Computed values

## H diffusion along the (10-11)[1-210] symmetric tilt grain boundary in hcp Ti
RPBE results
remark: the same calculation in r2SCAN missed its lab check
E_seg relative to the most stable bulk Ti site (negative = bound): -0.09 eV